DFT results

When CuZn2Al (Pmm2) is calculated with OFR2, the electronic DOS in a window of about ±0.2 eV centered on the Fermi energy is 0.231 states/eV per atom and the mean magnitude of the group velocity on the Fermi surface is 8.539 10⁵ m/s.
When trigonal Ti6In2N (P-3m1) (in the Ti6Al2N lattice) is calculated with r2SCAN, the average nearest-neighbor distance ⟨dNN⟩ is 2.237 Å and the mean distance d_avg of the 12 nearest atoms from the In site is 2.890 Å.
We ran HSE06 on orthorhombic AlBAsSb (Pmm2) (uniaxial strain ε = +1.5% along [001]) and found that its electronic DOS in a window of about ±0.2 eV centered on the Fermi energy is 0.012 states/eV per atom.
When monoclinic H2HgF4 (C2/m) (P = 1.5 GPa) is calculated with HSE06+D3 (remark: doubtful: two programs disagree under rVV10; without LO-TO splitting), the highest Γ-point phonon frequency is 2414 cm-1.
When tetragonal ScZrRuCo (P4mm) (+2.4% equibiaxial strain in (100)) is calculated with PBEsol, the frequency of the lowest Γ-point optical mode (negative values denote imaginary frequencies) is 110.9 cm-1.
When tetragonal ordered Cs0.5Rb0.5CaSb (P4mm) is calculated with BLYP, the polycrystalline shear modulus in the Voigt-Reuss-Hill approximation is 8.29 GPa, the VRH Young's modulus is 21.07 GPa, the C11 is 34.11 GPa, the C12 is 3.91 GPa and the C13 is 10.14 GPa.
We ran PBEsol on rhombohedral SrNiCuZn (R3m) and found that its incompressibility is 63 GPa.
When trigonal Hf2TiSnC4 (P3m1) is calculated with PBEsol, the C33 is 174.8 GPa, the C44 is 51.94 GPa, the polycrystalline Poisson's ratio ν (Hill average) is 0.357, the polycrystalline longitudinal elastic wave velocity vl is 5.186 km/s, the polycrystalline shear wave velocity is 2.442 km/s and the ΘD (elastic) is 333.0 K.
When tetragonal MgHfZn (P4/nmm) is calculated with MACE-MPA-0 (machine-learned potential) (remark: doubtful: it relaxed to a cell whose proportions differ from the given one's by over 8%), the V/N is 19.5 A^3/atom.
When rhombohedral SrIn2PbCl6 (R3) is calculated with r2SCAN, the static relative permittivity is 18.6.
When rhombohedral La2Ir3Ga (R-3m) is calculated with PBEsol, the incompressibility is 160 GPa.
When tetragonal ordered CdS0.25Se0.5Te0.25 (P4mm) is calculated with r2SCAN, the electronic DOS in a window of about ±0.2 eV centered on the Fermi energy is 0.093 states/eV per atom, the polycrystalline shear modulus in the Voigt-Reuss-Hill approximation is 22.94 GPa, the VRH Young's modulus is 60.30 GPa, the C11 is 106.2 GPa, the C12 is 46.22 GPa and the C13 is 44.41 GPa.
When monoclinic Ba2Nb2O7 (C2/m) (uniaxially strained by +3% along [010], zero transverse strain) is calculated with G0W0+BSE, the ground-state direct-exciton binding energy is 1.670 eV, the lowest dipole-allowed exciton energy is 4.287 eV and the index of refraction at 589 nm (excitons included) is 1.886.
We ran RPA@r2SCAN on monoclinic ordered Sn0.25Si0.625Ge0.125 (Pm) and found that its heat of formation is 0.12 eV/atom.
When tetragonal MgYScNi2 (I-4m2) is calculated with r2SCAN, the calculated VBM–CBM gap is 0.00 eV.
When Hf2ZrIn (P4/mmm) is calculated with r2SCAN, the mass per unit volume is 10.44 g/cm³, the average nearest-neighbor distance ⟨dNN⟩ is 3.135 Å, the lattice parameter a is 3.135 Å, the lattice parameter c is 9.111 Å and the mean distance d_avg of the 12 nearest atoms from the Hf site is 3.164 Å.
When tetragonal V5Fe (P4/mmm) (in the Ta5Fe lattice) is calculated with MACE-MPA-0 (machine-learned potential) (remark: without LO-TO splitting), the highest Γ-point phonon frequency is 137 cm-1.
When cubic ScPdP (F-43m) is calculated with WC, the heat of formation is -1.08 eV/atom.
When BeZn3Te4 (P-4m2) (-2.4% biaxial strain in the (100) plane) is calculated with r2SCAN, the V/N is 26.2 A^3/atom.
When Y4SbP2Se (P2/m) (on the lattice of Y4AsP2Se) is calculated with r2SCAN, the electronic DOS in a window of about ±0.2 eV centered on the Fermi energy is 0.223 states/eV per atom.
When cubic Ba2RuZnO6 (Fm-3m) (uniaxial strain ε = -2% along [111]) is calculated with HSE06 (remark: not the ground state), the V/N is 12.9 A^3/atom.
We ran PBEsol on monoclinic CdScGaSe2Te2 (C2) and found that its V/N is 30.6 A^3/atom.
When tetragonal La6InAgZn4 (I4/mmm) is calculated with PBEsol, the V/N is 26.1 A^3/atom.
When orthorhombic CrWSi4 (F222) is calculated with optB88-vdW (remark: doubtful: the cell and its end members may not have kept one structure), the mixing enthalpy with respect to Fddd CrSi2 and Fddd WSi2 is 21.34 meV per atom.